| formula | symmetry | case | method | result | observed |
|---|---|---|---|---|---|
| tetragonal Ag<sub>4</sub>Ge | No. 87 | - | r2SCAN meta-GGA | density 9.66 g/cm3; energy relative to competing phases 113 meV per atom; cohesive energy per atom 2.96 eV/atom; electronic density of states at the Fermi level N(E<sub>F</sub>) 0.32 per eV per atom | - |
| tetragonal CaO<sub>24</sub>Pb<sub>7</sub>Ti<sub>8</sub> | No. 99 | - | B3LYP | density 6.60 g/cm3; energy relative to competing phases 8 meV per atom | - |
| monoclinic NiRuTh<sub>2</sub> | No. 11 | - | r2SCAN meta-GGA | density 11.73 g/cm3; energy relative to competing phases -35 meV per atom; cohesive energy per atom 6.19 eV/atom; electronic density of states at the Fermi level N(E<sub>F</sub>) 0.63 per eV per atom | - |
| NaTl-type InNa | - | - | r2SCAN+rVV10 | density 4.76 g/cm3; cohesive energy per atom 2.13 eV/atom; electronic density of states at the Fermi level N(E<sub>F</sub>) 0.137 per eV per atom | density = 4.7 g/cm³ (B32) |
| orthorhombic As<sub>3</sub>SSc<sub>4</sub> | No. 65 | - | r2SCAN meta-GGA | density 4.57 g/cm3; energy relative to competing phases 3 meV per atom; cohesive energy per atom 5.21 eV/atom; electronic density of states at the Fermi level N(E<sub>F</sub>) 0.23 per eV per atom | - |
| hcp Cd | P63/mmc | no spin | r2SCAN meta-GGA | density 8.44 g/cm3; cohesive energy per atom 1.07 eV/atom; electronic density of states at the Fermi level N(E<sub>F</sub>) 0.229 per eV per atom | Cd (P63/mmc): cohesive energy = 112.01 kJ/mol (atomisation enthalpy at 298 K); Cd (hexagonal, P63/mmc): density = 8.65 g/cm³ (298 K) |
| rhombohedral OTi<sub>12</sub>Zr<sub>6</sub> | No. 166 | - | r2SCAN meta-GGA | density 5.37 g/cm3; energy relative to competing phases 70 meV per atom; cohesive energy per atom 5.16 eV/atom; electronic density of states at the Fermi level N(E<sub>F</sub>) 0.88 per eV per atom | - |
| hexagonal Al<sub>3</sub>Sb<sub>3</sub>Zr<sub>10</sub> | No. 189 | - | DFT (PBEsol) | density 6.69 g/cm3; energy relative to competing phases 36 meV per atom; electronic density of states at the Fermi level N(E<sub>F</sub>) 0.49 per eV per atom | - |
| monoclinic MoO<sub>2</sub>Sn | No. 12 | - | HSE06+D3 | density 7.24 g/cm3; energy relative to competing phases 173 meV per atom | - |
| antiperovskite La3AlN | Pm-3m | - | r2SCAN meta-GGA | density 5.74 g/cm3; energy relative to competing phases -64 meV per atom; cohesive energy per atom 4.92 eV/atom; electronic density of states at the Fermi level N(E<sub>F</sub>) 0.46 per eV per atom | - |
| BiNb2O6 | C2/m | - | r2SCAN meta-GGA | density 6.37 g/cm3; energy relative to competing phases 115 meV per atom; cohesive energy per atom 5.98 eV/atom; electronic density of states at the Fermi level N(E<sub>F</sub>) 0.13 per eV per atom | - |
| orthorhombic GaNdO<sub>3</sub> | No. 62 | - | HSE06 hybrid DFT | density 7.53 g/cm3; energy relative to competing phases 21 meV per atom | density = 7.57 g/cm³ (orthorhombic, single crystal) |
| Mo2Ga2C | P63/mmc | - | DFT (PBEsol) | density 8.03 g/cm3; electronic density of states at the Fermi level N(E<sub>F</sub>) 0.36 per eV per atom | - |
| triclinic BrCl<sub>4</sub>Nb | No. 2 | - | r2SCAN+rVV10 | density 3.23 g/cm3; energy relative to competing phases 5 meV per atom; cohesive energy per atom 3.68 eV/atom | - |
| SrCaO2 | Pnma | - | r2SCAN meta-GGA | density 4.20 g/cm3; energy relative to competing phases 115 meV per atom; cohesive energy per atom 5.37 eV/atom | - |
| tetragonal OsPd<sub>40</sub>Sn<sub>8</sub>Y<sub>7</sub> | No. 139 | spin polarization neglected | r2SCAN meta-GGA | density 10.03 g/cm3; cohesive energy per atom 4.67 eV/atom; electronic density of states at the Fermi level N(E<sub>F</sub>) 0.36 per eV per atom | - |